First-principles data

According to r2SCAN+rVV10, a Mg atom occupying a Bi lattice site (site 2 of 2) in triclinic Bi4V2O11 in P-1, No. 2 (1 in 8) has a total spin magnetic moment of the cell of 1 μ_B and a largest local spin magnetic moment μ_spin of 0.140 μ_B.
According to r2SCAN, a Ge atom occupying an In lattice site in tetragonal ordered LiIn0.5Ga0.5S2 in I-4, No. 82 (1 in 4) has a cell length a of 5.635 angstrom, a lattice parameter c of 10.73 angstrom, an average of the 4 shortest interatomic distances from the doping site of 2.416 angstrom and a lattice volume change on a per-atom basis of -0.395 %.
According to r2SCAN, neutral interstitial Y in tetragonal Y4AuAg3 in P4/mmm, No. 123 (32-atom cell, from the pure elements) has a formation enthalpy of 3.5 eV.
According to r2SCAN+D3(BJ), neutral interstitial In in trigonal InBi4Se7 in P-3m1, No. 164 (36-atom cell) has a largest displacement magnitude among host-lattice atoms of 0.505 angstrom.
At the r2SCAN level, a Sn atom occupying an Al lattice site in orthorhombic ZnGa8Al2 in Cmmm, No. 65 (1 in 6) shows a cell length a of 5.602 angstrom, a lattice constant b of 5.535 angstrom, a lattice parameter c of 12.74 angstrom, an average of the 12 shortest interatomic distances from the doping site of 3.116 angstrom and a lattice volume change on a per-atom basis of 2.760 %.
At the r2SCAN+SOC level, Se substituting for S (6-fold site) in BaMg2S3 in Immm (1 in 27) (remark: doubtful: it includes the strain energy of another functional's geometry) shows a substitutional energy of 0.3 eV.
According to SevenNet-l3i5 (machine-learned potential), triclinic Mg3BeCd2Se6 in P1, No. 1 has an atomic volume of 26 A^3/atom.
According to PBEsol, the (110) surface of Zr2Ni2GeSb in I-42d (8.4 Å film) has a surface energy per unit area of 1.8 J/m2.
At the PBEsol level, the (10-10) face of rhombohedral LaRh2NiGa4 in R-3m, No. 166 (3.6 Å film) shows a calculated band gap E_g of 0.0 eV.
At the HSE06 level, orthorhombic RbHS in Cmcm, No. 63 shows a calculated maximum gap around the Fermi energy of 4.196 eV and a calculated ε(lowest unoccupied) − ε(highest occupied) of 4.196 eV.
According to MACE-MPA-0 (machine-learned potential), a Ti atom occupying a Bi lattice site in BGO (Bi4Ge3O12) (1 in 8) has a substitutional energy of -3.3 eV.
At the rev-vdW-DF2 level, orthorhombic SrPdAuGa2 in Cmme, No. 67 shows a DOS near E_F (about ±0.4 eV) of 0.500 states/eV per atom.